Calculated properties

PBEsol+D3 predicts that Cu2C4N2H4IBr (P1) has an energy of mixing from CuC2NH2Br and CuC2NH2I in the P-1 structure of 3.977 meV/atom.